Crystal; Space group; Case; Method; Remark; E_f [eV/atom]
Zn2SeTe; -; sheet; r2SCAN+rVV10; doubtful: it includes the strain energy of another functional's geometry; -0.26
ordered NaTa0.5Nb0.5S3; #225; -; PET-MAD-S 1.6+D3(BJ) (machine-learned potential); -; -1.09
CHf6N5; #164; -; PBE; -; -1.65
Sr2ZrTiO6; Pmm2; -; WC; doubtful: it includes the strain energy of another functional's geometry; -3.40
Cs2GeI6Pb; #225; -; WC; doubtful: it includes the strain energy of another functional's geometry; -1.08
B5N8Sc3; #156; -; LDA; doubtful: it includes the strain energy of another functional's geometry; -0.71
HgS6Zn5; #156; -; PBEsol; -; -0.70
As3ReTa; #8; -; r2SCAN+rVV10; doubtful: it includes the strain energy of another functional's geometry; -0.27
ordered GaP0.25As0.25Sb0.5; #6; -; PET-OMat-S (machine-learned potential); -; -0.23
AlLiO6Pb2; #25; -; SevenNet-0 (machine-learned potential); -; -1.33
CoMnO6Sr2; #123; -; WC; doubtful: it includes the strain energy of another functional's geometry; -2.17
MnFeCoNi; Pmmm; -; SevenNet-l3i5 (machine-learned potential); doubtful: it relaxed to a cell whose proportions differ from the given one's by over 8%; -0.03
Fe2PtRu; #123; -; PBEsol; not the ground state; 0.12
Hf2ZrTiSi4; Pmm2; -; PBEsol; -; -0.57
Al4CaMgO8; #216; -; PBEsol; -; -3.05
CsF5Mn; #26; -; PBE+U; -; -2.79
ZrTi3Si4; Pmmm; -; PBEsol; -; -0.61
CrF7K3; #127; -; PBE; -; -2.72
K2Na2GeSe4; Fddd; -; PBE; -; -0.95
Nb2S8TiW; #8; -; r2SCAN; doubtful: it includes the strain energy of another functional's geometry; -0.88
HfO4Sn; #115; -; PBE; doubtful: it includes the strain energy of another functional's geometry; -2.44
ordered WSe1.5Te0.5; #44; ordered, space group Imm2, 29% unlike pairs; rVV10; -; -0.32
SrLaZnTaO6; F-43m; -; PBEsol; -; -2.97
W2S3Te; Imm2; -; PET-OMat-S (machine-learned potential); doubtful: it includes the strain energy of another functional's geometry; -0.60